Computed values

[DFT-PBEsol] W3MoS4Se2Te2 (P3m1), P substituting for S (site 4 of 4), 1 in 16 (remark: doubtful): M_tot per cell = 0.000 μB, largest local magnetic moment (spin contribution) = 0.000 μB
[DFT-r2SCAN] hexagonal yttrium oxide (P-3m1), substitutional Mn on the Y site, 1 in 12: M_tot per cell = 3.999 μB, largest local magnetic moment (spin contribution) = 3.643 μB
[DFT (LDA)] Sc5In3N8 (Pmmm), neutral In vacancy (site 3 of 3), 32-atom cell (remark: doubtful: the moment doesn't fit the electron count, so bands are partly filled on this k-mesh): M_tot per cell = 0.653 μB, largest local magnetic moment (spin contribution) = 0.055 μB
[r2SCAN+D3(BJ)-ATM] wurtzite-stannite Cu2ZnGeS4 (Pmn21), W substituting for Ge, 1 in 4: M_tot per cell = 2 μB, largest local magnetic moment (spin contribution) = 1.087 μB
[DFT-r2SCAN] scheelite-type barium tungstate (I41/a), substitutional Ir on the W site, 1 in 4: M_tot per cell = 1 μB, largest local magnetic moment (spin contribution) = 0.459 μB
[DFT (LDA)] Ba4Sr2O5N (C2/c), far pair: M_tot per cell = 2 μB, largest local magnetic moment (spin contribution) = 0.525 μB
[mTASK] PdSiS3 (C2/m), substitutional Au on the Pd site, 1 in 6: M_tot per cell = 0.995 μB, largest local magnetic moment (spin contribution) = 0.319 μB
[r2SCAN+D3(BJ)-ATM] Li3IrO4 (P-1), Mg substituting for Li (site 1 of 2), 1 in 18 (remark: doubtful): M_tot per cell = 0.347 μB, largest local magnetic moment (spin contribution) = 0.877 μB
[mBJ] Zn2TiO4 (zinc orthotitanate) (Imma), substitutional Ga on the Zn site (4-fold site), 1 in 8 (remark: doubtful): M_tot per cell = 1 μB
[DFT-PBEsol] Sr4Zn3F14 (P-62m), substitutional S on the F site (site 4 of 4), 1 in 28: M_tot per cell = 1 μB, largest local magnetic moment (spin contribution) = 0.545 μB
[OFR2] monoclinic magnesium tungstate, substitutional Re on the W site, 1 in 4: M_tot per cell = 1 μB
[DFT-r2SCAN] wolframite nickel tungstate, substitutional As on the W site, 25% As (remark: not the ground state): M_tot per cell = 7.019 μB, largest local magnetic moment (spin contribution) = 1.641 μB
[DFT-r2SCAN] ilmenite-type CuVO3 (R-3), substitutional Fe on the vanadium site, 1 in 8: M_tot per cell = 3 μB, largest local magnetic moment (spin contribution) = 3.821 μB
[DFT-r2SCAN] Ca2Ru2O7 (Imma), substitutional Co on the Ru site (site 1 of 2), 1 in 8 (remark: doubtful): M_tot per cell = 20.57 μB
[N12] Li2BaMnV2O8 (P-3), neutral antisite vanadium on the Li sublattice, 42-atom cell: M_tot per cell = 19 μB, largest local magnetic moment (spin contribution) = 4.352 μB
[SCAN+rVV10] ZrRuI6 (P31m), substitutional Sc on the Zr site, 1 in 6: M_tot per cell = 1.002 μB, largest local magnetic moment (spin contribution) = 0.252 μB
[N12-SX] NaGaAs (C2/m), neutral Na vacancy, 36-atom cell (remark: doubtful: the k-mesh, or the interpolation on it, may be too coarse): M_tot per cell = 1 μB, largest local magnetic moment (spin contribution) = 0.047 μB
[DFT-PBEsol] Cd5ZnSTe5 (P3m1), substitutional Cu on the Cd site (site 4 of 5), 1 in 15 (remark: doubtful): M_tot per cell = 0.065 μB, largest local magnetic moment (spin contribution) = 0.021 μB
[rMS-RPBEl] WMo3Se4Te4, neutral antisite Mo on the Se sublattice (site 3 of 4) in a sheet, 72-atom cell: M_tot per cell = 2 μB, largest local magnetic moment (spin contribution) = 1.703 μB
[DFT-PBEsol] Ta2W3Mo4 (P-3m1), Fe substituting for Mo (next to 1 Mo, 3 Ta and 4 W), 1 in 16 (remark: doubtful): M_tot per cell = 1.279 μB
[OFR2] PbRu2O6 (P-31m), neutral antisite Pb on the Ru sublattice, 27-atom cell (remark: doubtful: a missing or small moment may come from starting with too little spin, or none): M_tot per cell = 0.017 μB, largest local magnetic moment (spin contribution) = 0.006 μB
[DFT-r2SCAN] RbKSn2Bi2 (P3m1), neutral Bi vacancy (site 1 of 2), 24-atom cell (remark: doubtful: the moment doesn't fit the electron count, so bands are partly filled on this k-mesh): M_tot per cell = 1.111 μB, largest local magnetic moment (spin contribution) = 0.149 μB
[DFT-r2SCAN] Mg3ZnSn2O8 (Imm2), neutral Sn vacancy, 28-atom cell: M_tot per cell = 4 μB, largest local magnetic moment (spin contribution) = 0.809 μB
[DFT-r2SCAN] In2ZrF6 (C2/m), substitutional O on the F site (site 1 of 2), 1 in 18: M_tot per cell = 1 μB, largest local magnetic moment (spin contribution) = 0.130 μB
[DFT-HSE06] Al4PAs3 (P3m1), Si substituting for As (site 2 of 3), 1 in 12 (remark: doubtful): M_tot per cell = 0.000 μB, largest local magnetic moment (spin contribution) = 0.000 μB
[DFT-HSE06] rocksalt zinc oxide (Fm-3m), substitutional vanadium on the Zn site, 3.7% V: M_tot per cell = 3 μB, largest local magnetic moment (spin contribution) = 2.449 μB
[DFT-PBEsol] hexagonal Gd2O3 (P-3m1), Ce substituting for Gd, 1 in 12 (remark: doubtful): M_tot per cell = 77.66 μB, largest local magnetic moment (spin contribution) = 6.756 μB
[DFT-HSE06] Cs2SnCl3Br (I4mm), substitutional Sb on the Sn site, 1 in 5: M_tot per cell = 1 μB, largest local magnetic moment (spin contribution) = 0.533 μB
[optB88-vdW] InGa3AlSb5 (Cm), neutral Ga vacancy (site 2 of 3), 30-atom cell (remark: doubtful: the moment doesn't fit the electron count, so bands are partly filled on this k-mesh): M_tot per cell = 0.559 μB, largest local magnetic moment (spin contribution) = 0.110 μB
[DFT-PBEsol] CdCN2 (cadmium cyanamide) (R-3m), substitutional Mn on the Cd site, 6.25% Mn: M_tot per cell = 5 μB, largest local magnetic moment (spin contribution) = 4.237 μB
[r2SCAN+D3(BJ)] Cu2CdSiS4 (Pmn21), Sb substituting for Si, 1 in 4: M_tot per cell = 1 μB, largest local magnetic moment (spin contribution) = 0.181 μB
[DFT-PBEsol] NaSrLaF6 (P3), neutral H interstitial, 27-atom cell: M_tot per cell = 1 μB